{"compound": "wurtzite GaN with Sc on 41.7% of the cation sites", "system": "(0001) film at -1% biaxial strain, one quasi-random Ga28Sc20N48 cell, uniform polarization reversal through the layered hexagonal structure", "method": "DFT-LDA", "switched charge density along c divided by two (Ps) [μC/cm²]": 119.0}